hexagonal Hf₃Mo₃Ge₂As in P-6, hexagonal was studied in r2SCAN (remark: the magnetic order is undecided), where its net magnetic moment equals 0.12 μB/atom.
tetragonal LaCuSi₃ in I4mm, tetragonal was studied in r2SCAN, where its net magnetic moment equals 0.00 μB/atom.
tetragonal Rb₂WCl₆ in I4/mmm, tetragonal was studied in r²SCAN+rVV10, where its net magnetic moment equals 0.00 μB/atom.
monoclinic K₂ZrSe₃ in C2/m, monoclinic was studied in r2SCAN, where its net magnetic moment equals 0.00 μB/atom.
Within r2SCAN, tetragonal BaPd₂Bi₂ in P4/nmm, tetragonal is found to have a net magnetic moment of 0.00 μB/atom.
tetragonal Tl₂PtSiS₄ in I4/mcm, tetragonal was studied in r²SCAN+rVV10, where its net magnetic moment equals 0.00 μB/atom.
Within r2SCAN, rhombohedral K₃Au₃Sb₂ in R-3m, rhombohedral is found to have a net magnetic moment of 0.00 μB/atom.
Zn2AlPS2 in Imm2 was studied in r²SCAN+rVV10, where its net magnetic moment equals 0.00 μB/atom.
Within r2SCAN, B2 LiMg in Pm-3m, cubic is found to have a net magnetic moment of 0.00 μB/atom.
tetragonal La₂ThO₄Te in P4/nmm, tetragonal was studied in r2SCAN, where its net magnetic moment equals 0.00 μB/atom.
trigonal Ag₄Te₅Se₃ in P-3m1, trigonal was studied in r²SCAN+rVV10, where its net magnetic moment equals 0.00 μB/atom.
Within r2SCAN, Rh2H in P-4m2 is found to have a net magnetic moment of 0.63 μB/atom.
Within r2SCAN, orthorhombic TiNF in Pbcm, orthorhombic is found to have a net magnetic moment of 0.00 μB/atom.
Within r²SCAN+rVV10, tetragonal ZnIn₂Te₄ in P-42m, tetragonal is found to have a net magnetic moment of 0.00 μB/atom.
monoclinic CaFeAgAs₂ in P2₁/c, monoclinic was studied in HSE06, where its net magnetic moment equals 0.00 μB/atom.
rhombohedral NaAgSb₂O₆ in R3, rhombohedral was studied in r²SCAN+rVV10, where its net magnetic moment equals 0.00 μB/atom.
Within rev-vdW-DF2, K2PdH4 in I4/mmm is found to have a net magnetic moment of 0.00 μB/atom.
monoclinic BaS₂ in C2/c, monoclinic was studied in r2SCAN, where its net magnetic moment equals 0.00 μB/atom.
monoclinic ZnMoO₄ in P2/c, monoclinic was studied in r2SCAN, where its net magnetic moment equals 0.00 μB/atom.
Within r2SCAN, orthorhombic Cs₂CdTiSe₄ in Fddd, orthorhombic is found to have a net magnetic moment of 0.00 μB/atom.
monoclinic PdHf₂Se₆ in C2/m, monoclinic was studied in r²SCAN+rVV10, where its net magnetic moment equals 0.00 μB/atom.
beta-ThC₂ was studied in r2SCAN, where its net magnetic moment equals 0.00 μB/atom.
Na5CN2 in P-3m1 was studied in r2SCAN, where its net magnetic moment equals 0.00 μB/atom.
Within rev-vdW-DF2, Hf2B2Bi in P-6m2 is found to have a net magnetic moment of 0.00 μB/atom.
monoclinic Li₂AcSbS₄ in C2, monoclinic was studied in HSE06, where its net magnetic moment equals 0.00 μB/atom.
rhombohedral BiSbS₃ in R3m, rhombohedral was studied in r2SCAN, where its net magnetic moment equals 0.00 μB/atom.
orthorhombic Nb₂Cd in Fmmm, orthorhombic was studied in r²SCAN+rVV10, where its net magnetic moment equals 0.00 μB/atom.
Within r2SCAN, trigonal W₃Re₂B₄C₃ in P3m1, trigonal is found to have a net magnetic moment of 0.00 μB/atom.
trigonal SrInI in P-3m1, trigonal was studied in r²SCAN+rVV10, where its net magnetic moment equals 0.00 μB/atom.
tetragonal La₄PoO₄Se in P4/mmm, tetragonal was studied in r²SCAN+rVV10, where its net magnetic moment equals 0.00 μB/atom.
tetragonal LaNb₃Pb in P4/nmm, tetragonal was studied in r2SCAN, where its net magnetic moment equals 0.00 μB/atom.
monoclinic Rb₂ScInO₄ in P2/m, monoclinic was studied in HSE06, where its net magnetic moment equals 0.00 μB/atom.